DFT results

## rutile TiO2 with 2 Al for Ti and 1 O vacancy in 16 formula units, lowest arrangement found, (101) film clamped to the lattice of RuO2, space group P1, the ideal rutile cell's axes
DFT-LDA results
remark: not checked against measurements; the rutile cell can't hold a distortion that may lower it; for one orientation of the dopants; the cell is polar, so this may be a frozen ferroelectric's response; undoped rutile TiO2 comes out much too soft; includes local shifts around the defects
ionic polarization from formal charges: 7.8 μC/cm²

## clean Cu(111), RuO4 adsorbed on a full inhibitor layer of butanoic acid (bound by nPrCOOH → C4H7O2* + ½ H2; 6.1 per nm²), less one molecule per cell,, 1.48 nm² cell, gas at 10 Pa
transition-state theory on rev-vdW-DF2//r²SCAN+rVV10 results
remark: not checked against measurements; it binds more strongly between the inhibitors; the adsorbed precursor is ionized, so this holds only at about one per cell; with estimated vibrations
log10 of the equilibrium fractional coverage by the intact molecule, ignoring reactions (250 °C): -6.1

## α-cristobalite SiO₂(101) with 4.9 Q3 silanols (single Si-OH) per nm², reaction O-Zr(C5H5)(NMe2)2* → O-ZrH(C5H5)(NMe2)* + MeN=CH2 (β-hydride elimination; following O-H* + ZrCp(NMe2)3 → O-Zr(C5H5)(NMe2)2* + HNMe2; the grafted Zr is bonded to one O of the surface), 1.63 nm² cell
HSE06-D3(BJ)//r²SCAN+rVV10 results
remark: not checked against measurements
reaction energy (to the separated products): 2.40 eV
reaction energy (to the separated products, at the best site found): 2.30 eV
reaction energy (to the adsorbed products, before desorption): 1.68 eV
desorption energy of the gaseous product: 0.73 eV

## gaseous IrO2I⁺, cation of: iododioxoiridium
ωB97M-V//ωB97X-D3(BJ) results
ground-state spin multiplicity: 2

## CH2CH adsorbed on W(110)
rev-vdW-DF2 results
shortest bond from adsorbate C to surface W: 2.20 Å
shortest bond from adsorbate H to surface W: 2.06 Å
longest C-H bond length within the adsorbate: 1.16 Å
C-C bond length within the adsorbate: 1.49 Å

## amorphous In-Ga-Zn oxide (In:Ga:Zn = 3:2:1), O atom (bonded to 2 In and 1 Zn at 2.01 to 2.10 Å), defect-free, quenched sample 2
LAK on r²SCAN geometries results
remark: such values missed their lab check; a learned potential made the glass
quadrupole coupling C_Q of ¹⁷O: 3.80 MHz

## ferroelectric orthorhombic zirconia, Pb on the Zr site
r2SCAN meta-GGA results
distance from the Pb atom to its nearest neighbour, O (charge 0): 2.08 Å
displacement of the Pb atom from the lattice site (charge 0): 0.05 Å

## wurtzite Al₀.₆₇Sc₀.₃₃N with 8.33% B on the cation sublattice, (0001) film at +2% biaxial strain, one quasi-random Al28Sc16B4N48 cell, single domain
r²SCAN+rVV10 results
remark: not checked against measurements
elastic constant C11: 287 GPa
elastic constant C12: 138 GPa
elastic constant C13: 123 GPa
elastic constant C33: 164 GPa
elastic constant C44: 113 GPa

## Ca+Zr co-substituted Al₀.₇₅Sc₀.₂₅N in the zinc blende structure (cation site fractions: Ca 4.17%, Zr 4.17%), stress-free, one quasi-random Al32Sc12Zr2Ca2N48 cell
r2SCAN meta-GGA results
remark: the same calculation in HSE06 missed its lab check
calculated band gap (counting any defect levels): 2.85 eV

## reduced-density amorphous InGaZnO₄ (ρ = 5.24 g cm⁻³), O atom (bonded to 3 In; 3.62 Å from the defect) at interstitial H (charge -1; as H on metal; nearest metals In at 1.9 Å, In at 2.1 Å, Ga at 3.1 Å, Ga at 3.1 Å and Zn at 3.4 Å)
HSE06 on r²SCAN geometries results
remark: such values missed their lab check; a learned potential made the glass; usually not the lowest form at this charge
quadrupole coupling C_Q of ¹⁷O: 5.46 MHz

## gas-phase dissociative electron attachment e⁻ + MeSO3H → CH3SO3⁻ + H, parent molecule: methanesulfonic acid
B2GP-PLYP-D3(BJ)//ωB97X-D3(BJ) results
remark: not checked against measurements
thermochemical threshold energy at 0 K: 0.13 eV

## a 4-atom W cluster on Si(111), with one CH3 on each top Si atom, lowest form found, unreacted with the surface
DFT (PBEsol) results
remark: the same calculation in r2SCAN+rVV10 missed its lab check; may include a change of the surface itself; rests on an intact structure that is metastable against reacting with the surface
energy to detach one atom as an isolated adatom: 5.97 eV

## polar orthorhombic HfO₂ whose cation sites are 6.25% Y and 6.25% Gd, with 3.12% of the O sites vacant to compensate, stress-free, one quasi-random Hf28Y2Gd2O62 cell
r²SCAN+rVV10 results
remark: not checked against measurements
mean optical permittivity: 4.60

## near-interface N dangling bond back-bonded to two Ga and one Al for Si₃N₄ on polar Al₀.₂₅Ga₀.₇₅N faces, 0.8 Å into the Al0.25Ga0.75N from interface 2, the N face, (000-1), of Al0.25Ga0.75N against Si3N4, total charge 0, reaction: N• + H2 → N-H + H
HSE06 + transition-state theory with a kT/h prefactor results
remark: one path at one site in one model; the released atom ends up bonded, not free; more than one step, with one saddle converged; not checked against measurements
log10 of the zero-point-corrected forward rate per second (at 125 °C): 9.1
log10 of the zero-point-corrected forward rate per second (at 400 °C): 10.9
log10 of the zero-point-corrected reverse rate per second (at 125 °C): 4.1
log10 of the zero-point-corrected reverse rate per second (at 400 °C): 7.9

## 2×1-reconstructed Ge(100) with both atoms of each dimer terminated by one H apiece, reaction Ge-H* + SiH3Me → Ge-SiH2Me* + H2 (SiH3Me = methylsilane), 1.28 nm² cell, gas at 10 Pa
transition-state theory on r²SCAN+rVV10 results
remark: not checked against measurements; other bonds change too
log10 of the prefactor of desorption of the gaseous product in s⁻¹ (250 °C): 12.4
log10 of the rate constant of desorption of the gaseous product in s⁻¹ (250 °C): 12.8

## surface reaction CoHCl_ads → CoCl_ads + H_ads on single-crystal Co(0001)
r²SCAN+rVV10//rev-vdW-DF2 results
remark: the same calculation in rev-vdW-DF2 missed its lab check
activation barrier from the adsorbed reactant: 0.06 eV

## Σ39 (752)[-111] symmetric tilt grain boundary in fcc Rh
r2SCAN meta-GGA results
radius of the largest interstitial hole, to the nearest nucleus: 2.22 Å

## amorphous Si3N4 with 4.3 NH2 and 4.3 NH per nm², reaction [C5H8O2]H* + RuO4 → [C5H8O2]ORuO2(OH)* at a full inhibitor layer of pivalic acid (bound by tBuCOOH + NH2* → C5H9O2* + NH3; 3.4 per nm²), less one molecule per cell,, 1.16 nm² cell, gas at 10 Pa
transition-state theory on r²SCAN+rVV10 results
remark: not checked against measurements; an unconfirmed saddle; its edge-sharing tetrahedra may be unusually reactive; one patch of a glass that a learned potential made; the slab has a lower form; with estimated vibrations
Arrhenius activation energy of the reaction from the adsorbed state (250 °C): 1.16 eV
log10 of the prefactor of the reaction from the adsorbed state in s⁻¹ (250 °C): 11.7
log10 of the rate constant of the reaction from the adsorbed state in s⁻¹ (250 °C): 0.6
log10 of the reverse rate constant in s⁻¹ (250 °C): -5.4
log10 of the reaction probability per collision (250 °C): -8.7

## gaseous AlH2(OSiH3), name: dihydrido(siloxo)aluminium
r²SCAN-D4//ωB97X-D3(BJ) results
remark: not checked against measurements
vertical ionization energy: 9.95 eV
adiabatic ionization energy: 9.99 eV
adiabatic electron affinity: 0.54 eV
anion vertical detachment energy: 1.37 eV

## amorphous indium gallium zinc oxide with an atomic ratio of In:Ga:Zn = 3:1:2, O atom (bonded to 3 In and 1 Zn; 2.91 Å from the defect) at an O vacancy (charge 0; the missing O was bonded to 1 In, 1 Ga and 2 Zn; nearest metals Ga at 1.7 Å, In at 1.9 Å, Zn at 2.4 Å, Zn at 2.9 Å and Zn at 2.9 Å)
LAK on r²SCAN geometries results
remark: such values missed their lab check; a learned potential made the glass; includes a lasting rearrangement of the glass
quadrupole coupling C_Q of ¹⁷O: 2.38 MHz

## tetragonal AlIr₅Mg₂B₂ (P4/mbm, No. 127), r2SCAN structure
LAK + Boltzmann transport with a constant mean free path results
remark: the same calculation in r2SCAN missed its lab check; a component's sign depends on the scattering that is assumed; so anisotropic that a polycrystal's value can lie far from the mean
ordinary weak-field Hall coefficient at 295 K (negative if electron-like) (field along a): 3.26 ×10⁻¹⁰ m³/C
ordinary weak-field Hall coefficient at 295 K (negative if electron-like) (field along c): -0.369 ×10⁻¹⁰ m³/C
ordinary weak-field Hall coefficient at 295 K (negative if electron-like) (averaged over directions): 2.05 ×10⁻¹⁰ m³/C

## hexagonal zinc oxide (P6₃mc, No. 186), wurtzite structure, in shear on (0001) along [2-1-10], other stresses relaxed
r2SCAN meta-GGA results
distance between the Zn-O neighbours that the load stretches most (at 17.5% shear strain): 1.984 Å
distance between the Zn-O neighbours that the load stretches most (at 21% shear strain): 1.989 Å
distance between the Zn-O neighbours that the load stretches most (at 24.5% shear strain): 1.995 Å
distance between the Zn-O neighbours that the load stretches most (at 26.7% shear strain): 1.999 Å
distance between the Zn-O neighbours that the load stretches most (at 28% shear strain): 2.001 Å
distance between the Zn-O neighbours that the load stretches most (at 29.8% shear strain): 2.005 Å

## OH-terminated amorphous Al₂O₃ (7.2 OH nm⁻²), S atom (bonded to O of the surface; accepting 2 H bonds from O) of adsorbed atomic S, coverage 0.90 per nm²
HSE06 ΔSCF on r²SCAN+rVV10 geometries results
remark: its lab check passed, but had no case like this; one small patch, and a learned potential made the glass; the surface is metastable, as it has a lower form; at best metastable, as a reacted form is lower; less sure, as electrons probably drifted into a level that the hole pulls down
core-level S 2p3/2 binding energy (from the vacuum level of the adsorbate-free surface, calibrated to one measured line): 167.59 eV

## electron-induced heterolytic cleavage CoF(CO)₂ → Co(CO)₂⁺ + F⁻ in the gas phase
r²SCAN-D4//ωB97X-D3(BJ) results
remark: not checked against measurements
thermochemical threshold energy at 0 K: 8.76 eV

## O₂* on rutile TiO₂(110) chlorinated with 2.6 on-top and 2.6 bridging Cl per nm², coverage 0.87 per nm², intact
r²SCAN+rVV10 results
deformation energy of the surface: 0.01 eV
deformation energy of the adsorbate: 0.00 eV
interaction energy of the deformed adsorbate and surface: -0.25 eV
nonlocal dispersion term of the adsorption energy: -0.15 eV
zero-point energy change on adsorption: 0.02 eV
highest harmonic wavenumber of the adsorbate: 1620 cm-1

## diffusion of the O vacancy along the Σ5 (210)[001] symmetric tilt grain boundary in rock-salt MgO, charge 0
DFT (PBEsol) results
remark: not checked against measurements; not relaxed in its magnetic state
segregation energy from the same defect in bulk MgO (negative if bound): -0.58 eV

## adsorbate-free (010) face of NiSi (Miller indices referred to the Pnma cell with b shortest), reaction Ru(tmm)(CO)3 → Ru(tmm)(CO)2* + CO* (with further changes of bonds; Ru(tmm)(CO)3 = tricarbonyl(trimethylenemethane)ruthenium), 1.13 nm² cell
RPBE//r²SCAN+rVV10 results
remark: not checked against measurements; other bonds change too; the slab has a lower form
reaction energy (from the separated reactants to the adsorbed products): 0.39 eV

## aqueous cleavage of the Sn-O bond of Sn(OH)3-OZn(OH)(H2O)2 (a cluster model of an oxide of In, Ga, Zn or Sn, such as IGZO or ITO) by H2O2 (keeping its O-O bond), 3 further explicit waters, etchant at 1 mol/L, a path on which the metal first binds the new group
ωB97M-V/C-PCM//B3LYP-D4 results
remark: this method missed its lab check; includes the metal's uptake of water; the metal may hold too few waters; forms with a further bridge, which can be much lower, were left out
Gibbs energy of the reactant complex relative to the separated reactants (25 °C): -96.7 kJ/mol
Gibbs energy of the first transition state relative to the separated reactants (Sn-O forms and H transfer, 25 °C): -72.5 kJ/mol
Gibbs energy of the first intermediate relative to the separated reactants (with the bond whole and a new group other than water on the metal, 25 °C): -114.6 kJ/mol
Gibbs energy of the second transition state relative to the separated reactants (2 H transfers, 25 °C): -44.8 kJ/mol
Gibbs energy of the second intermediate relative to the separated reactants (with the bond whole and a new group other than water on the metal, 25 °C): -57.2 kJ/mol
Gibbs energy of the third transition state relative to the separated reactants (Sn-O breaks, 25 °C): -57.1 kJ/mol

## baddeleyite-type hafnium oxide, Si on the Hf site adjacent to Si on the Hf site, charge -2, C1 symmetry, local vibrational mode: the highest of 2, mainly a stretch of O-Si
r2SCAN meta-GGA results
share of the mode's kinetic energy (on an O 1.66 Å from the defect's Si): 0.71
share of the mode's kinetic energy (on the defect's Si with the shorter distance to its nearest O): 0.17
share of the mode's kinetic energy (on an O 1.72 Å from the defect's Si): 0.06

## polar orthorhombic (Pca21) ZrO₂ with Ti on 18.8% of the cation sites, stress-free, one quasi-random Zr26Ti6O64 cell, uniform polarization reversal with the polar and spacer layers swapping roles
DFT-LDA results
remark: not checked against measurements
energy of the reversed state relative to the start, with the dopants left in place: -3.1 meV per formula unit
spontaneous polarization (half the charge switched along c): 57.0 μC/cm²

## F-43m InP host with selenium incorporated at 3.7% of the phosphorus lattice positions (7.3×10²⁰ cm⁻³), periodic array of neutral dopants, at the undoped r2SCAN+rVV10 lattice, no spin-orbit coupling
TASK on r²SCAN geometries results
remark: the same calculation in HSE06 missed its lab check; the sampled k-points may miss some valleys
rise of the absorption edge (undoped host with as many electrons in jellium): 0.815 eV
optical effective mass (undoped host with as many electrons in jellium): 0.287 m_e
unscreened plasma energy (undoped host with as many electrons in jellium): 1.87 eV

## sinoite (disilicon dinitride oxide), Ba on the Si site
r2SCAN meta-GGA results
distance from the Ba atom to its nearest neighbour, O (charge 0): 2.26 Å
displacement of the Ba atom from the lattice site (charge 0): 2.37 Å
distance from the Ba atom to its nearest neighbour, O (charge -1): 2.29 Å
displacement of the Ba atom from the lattice site (charge -1): 2.24 Å
distance from the Ba atom to its nearest neighbour, O (charge -2): 2.33 Å
displacement of the Ba atom from the lattice site (charge -2): 1.46 Å